First-principles data

| formula | system | theory | mean bond length ⟨Pt–Br⟩ [Å] | d_avg(Pt–OH₂) [Å] | number of hydrogen bonds donated to outer-sphere water molecules | no. of H-bonds accepted from outer H₂O |
|---|---|---|---|---|---|---|
| [PtBr(H2O)3]⁺ in aqueous solution | singlet square-planar complex | B3LYP-D4/C-PCM with 12 explicit outer waters | 2.447 | 2.063 | 5 | 4 |